Q: What does r2SCAN on r2SCAN+rVV10 geometries give for a free-standing (210) film of 8 cation layers cut from antipolar orthorhombic (Pbca) ZrO2 (indexed on a 10.1 × 5.3 × 5.1 Å cell, bare) (remark: not checked against measurements)?
A: The γ_surf (mean of both faces) is 1.63 J/m2, the relative energy with the bulk monoclinic (P21/c) phase set to zero is 511.9 meV per cation, the parent-crystal ΔE vs. bulk monoclinic (P21/c) is 39.8 meV per cation and the absolute electrostatic potential energy difference between the vacuum regions on either side of the slab is 0.00 eV.

Task: estimate the one-shot HSE06 on r2SCAN+rVV10 orbitals and geometries result for a free-standing (100) film of 8 cation layers cut from body-centred tetragonal (P42/mnm) ZnO (bare slab, Miller indices for a 5.5 × 5.5 × 3.3 Å cell) (remark: not checked against measurements).
Answer: γ_surf (mean of both faces) 0.67 J/m2, E − E_bulk(wurtzite, P63mc) 143.8 meV per cation and energy of the crystal that it was cut from relative to the bulk wurtzite (P63mc) phase 50.7 meV per cation

Task: estimate the r2SCAN+rVV10 result for a free-standing (010) slab of polar orthorhombic (Pca21) Hf0.5Zr0.5O2 with 6 cation layers (spontaneous polarization along c, Hf/Zr/Hf/Zr plane sequence, top and bottom surfaces each with 2 H2O added per 27 Å²) (remark: this method missed its lab check).
Answer: γ_surf (mean of both faces, relative to the crystal and free H2O at 0 K) -0.10 J/m2 and E_ads per H2O on the clean slab (negative if exothermic) -1.904 eV

Task: estimate the r2SCAN+rVV10 result for a freestanding GaN thin film with (11-20) orientation and 10 cation layers derived from the wurtzite structure (P63mc) (1 NH3 adsorbed on each surface per 29 Å² cell) (remark: not checked against measurements).
Answer: γ_surf (mean of both faces, relative to the crystal and free NH3 at 0 K) 1.14 J/m2, relative energy (bulk P63mc wurtzite plus free NH3 at 0 K set to zero) 203.1 meV per cation and E_ads per NH3 on the clean slab (negative if exothermic) -1.884 eV

Q: What does r2SCAN on r2SCAN+rVV10 geometries give for a free-standing (110) film of 6 cation layers cut from tetragonal (P42/nmc) HfO2 (indexed on a 3.6 × 3.6 × 5.2 Å cell, with 2 × (O added as a peroxide) on each face per 26 Å² cell) (remark: not checked against measurements)?
A: The γ_surf (mean of both faces, relative to the crystal and free O2 at 0 K) is 1.92 J/m2, the total energy referenced to the bulk monoclinic (P21/c) crystal and isolated O2 molecules at T = 0 K is 666.2 meV per cation, the parent-crystal ΔE vs. bulk monoclinic (P21/c) is 147.5 meV per cation and the absolute electrostatic potential energy difference between the vacuum regions on either side of the slab is 0.01 eV.

Task: estimate the rev-vdW-DF2 result for the (201) surface of IrSi (Pnma) (outer planes as cut: Si/Si/Ir/IrSi at depths of 0.0/0.4/0.7/0.9 Å, axes: 5.6 × 3.3 × 6.3 Å) (remark: not checked against measurements).
Answer: γ_surf (at mid-range chemical potentials) 2.55 J/m2, γ_surf (Si-poor limit) 2.69 J/m2 and γ_surf (Si-rich limit) 2.42 J/m2

Task: estimate the r2SCAN+rVV10//rev-vdW-DF2 result for the NbSi2(10-11) surface (P6422, hexagonal) (outer planes as cut: Si/Si/Si/NbSi at depths of 0.0/0.1/0.7/1.2 Å) (remark: not checked against measurements).
Answer: γ_surf (at mid-range chemical potentials) 2.33 J/m2

Q: What does RPBE//rev-vdW-DF2 give for the Si3Ti5(0001) surface (P63/mcm, hexagonal) (outer planes as cut: Ti2/Ti3Si3/Ti2/Ti3Si3 at depths of 0.0/1.3/2.6/3.8 Å) (remark: not checked against measurements)?
A: The γ_surf (at mid-range chemical potentials) is 1.93 J/m2.

Q: What does r2SCAN+rVV10 on rescaled PBEsol geometries give for the (3 3 -2) surface of WSi2 (C11b structure, unreconstructed, vicinal to (110), lowest-energy edge termination in PBEsol at midway chemical potentials, whose least coordinated atom is Si with 5 neighbours, with 1 more Si atom per period than the crystal and its terraces would have) (remark: not checked against measurements)?
A: The γ_surf (chemical potentials midway between the pure elements' limits) is 2.66 J/m2.

Task: estimate the r2SCAN+rVV10 on rescaled PBEsol geometries result for the AlRu(210) surface (Pm-3m, cubic) (unreconstructed stepped surface with (110) terraces, edge termination ranked second in stability by PBEsol at midpoint chemical potentials, minimum coordination number 8 (on Ru), Al-deficient by 0.5 atoms per period vs. bulk and terraces) (remark: not checked against measurements; run without spin, though a magnetic state lies lower).
Answer: γ_surf (chemical potentials midway between the pure elements' limits) 3.63 J/m2

Q: What does rev-vdW-DF2 give for the (112) surface of CuAl2 (I4/mcm) (outer planes as cut: Al/Al2Cu2/Al/Al at depths of 0.0/0.7/1.3/2.1 Å, axes: 6.0 × 6.0 × 4.9 Å) (remark: not checked against measurements)?
A: The γ_surf is 1.28 J/m2.

Task: estimate the r2SCAN+rVV10 result for a free-standing (0001) film of 6 cation layers cut from layered hexagonal (P63/mmc) AlN (indexed on a 3.3 × 3.3 × 4.1 Å cell, bare) (remark: not checked against measurements).
Answer: γ_surf (mean of both faces) 1.18 J/m2, E − E_bulk(wurtzite, P63mc) 441.0 meV per cation, energy of the crystal that it was cut from relative to the bulk wurtzite (P63mc) phase 211.8 meV per cation and absolute electrostatic potential energy difference between the vacuum regions on either side of the slab 0.00 eV

Q: What does optB88-vdW//rev-vdW-DF2 give for the (100) surface of Ni2Si (Pnma) (outer planes as cut: Si/Si/Ni/Ni at depths of 0.0/0.4/0.6/1.2 Å, axes: 5.0 × 3.7 × 7.0 Å) (remark: not checked against measurements)?
A: The γ_surf (at mid-range chemical potentials) is 2.09 J/m2.

Task: estimate the r2SCAN+rVV10 result for a free-standing (110) film of 3 cation layers cut from α-PbO2-type (Pbcn) SnO2 (indexed on a 4.7 × 5.7 × 5.2 Å cell, bare) (remark: not checked against measurements).
Answer: γ_surf (mean of both faces) 1.71 J/m2, total energy minus that of the bulk rutile (P42/mnm) phase 730.0 meV per cation, relative energy of the corresponding bulk phase (bulk rutile, P42/mnm, taken as zero) 41.3 meV per cation and absolute electrostatic potential energy difference between the vacuum regions on either side of the slab 0.00 eV

Task: estimate the RPBE on rescaled PBEsol geometries result for the CoSi2(112) surface (CaF2 type, unreconstructed, vicinal of (111), intact Si-Co-Si terrace layer, 2nd lowest-energy edge (PBEsol, midpoint μ), min. CN = 5 at Si, stoichiometric) (remark: not checked against measurements).
Answer: γ_surf 1.72 J/m2

Q: What does PBEsol on r2SCAN+rVV10 geometries give for a free-standing (001) film of 6 cation layers cut from anatase (I41/amd) TiO2 (2×2 cell, with 6 H2O taken up on each face per 57 Å² cell) (remark: the same calculation in r2SCAN+rVV10 missed its lab check)?
A: The γ_surf (mean of both faces, relative to the crystal and free H2O at 0 K) is -0.54 J/m2 and the E_ads per H2O on the clean slab (negative if exothermic) is -0.972 eV.

Task: estimate the r2SCAN+rVV10//rev-vdW-DF2 result for the NiSi(001) surface (Pnma, orthorhombic) (outer planes as cut: Ni/Ni/Si/Si at depths of 0.0/0.7/1.3/2.2 Å, axes: 5.2 × 3.4 × 5.6 Å) (remark: not checked against measurements).
Answer: γ_surf (at mid-range chemical potentials) 3.22 J/m2

Task: estimate the r2SCAN on r2SCAN+rVV10 geometries result for a free-standing (010) film of 10 cation layers cut from β (C2/m) Ga2O3 (indexed on a 12.2 × 3.0 × 5.8 Å cell, with 3 × (O replaced by 2 F) on each face per 69 Å² cell) (remark: not checked against measurements).
Answer: γ_surf (mean of both faces, relative to the crystal and free HF and H2O at 0 K) 0.18 J/m2, energy relative to the bulk β (C2/m) phase and free HF and H2O at 0 K 38.9 meV per cation, surface reaction energy for HF on the bare film, per O swapped for 2 F with H2O eliminated (negative if downhill) -1.938 eV and absolute electrostatic potential energy difference between the vacuum regions on either side of the slab 0.00 eV

Task: estimate the optB88-vdW//rev-vdW-DF2 result for the (112) surface of Al3Ta (I4/mmm) (axes: 3.8 × 3.8 × 8.6 Å) (remark: not checked against measurements).
Answer: γ_surf 1.68 J/m2

Q: What does r2SCAN+rVV10 on rescaled PBEsol geometries give for the Ru(20-21) surface (P63/mmc, hexagonal) (non-reconstructed, misoriented from (10-10), terraces capped by a narrowly spaced plane pair, second most energetically favorable edge termination at the PBEsol level, its lowest-coordination site being Ru with 6 nearest neighbors) (remark: not checked against measurements)?
A: The γ_surf is 3.93 J/m2.

Q: What does r2SCAN on r2SCAN+rVV10 geometries give for a free-standing (100) film of 6 cation layers cut from rock salt (Fm-3m) MgO (bare) (remark: not checked against measurements)?
A: The γ_surf (mean of both faces) is 1.10 J/m2, the energy relative to the bulk rock salt (Fm-3m) phase is 200.0 meV per cation and the absolute electrostatic potential energy difference between the vacuum regions on either side of the slab is 0.01 eV.